amorphous InGaZnO4 (cooled at 3 K/ps), Ga atom (bonded to 5 O at 1.90 to 2.02 Å), defect-free, quenched sample 3 by HSE06 on r2SCAN geometries (remark: such values missed their lab check; a learned potential made the glass) → ⁷¹Ga quadrupolar coupling constant C_Q -17.0 MHz